Crystal & Symmetry & Case & Theory & Work function Φ [eV] \\
\hline
tantalum titanium carbide (Ta$_{2}$TiC$_{3}$) & P$\bar{3}$m1, no. 164 & (10$\bar{1}$0) facet, 10.8 Å film & DFT-PBEsol & 4.36 \\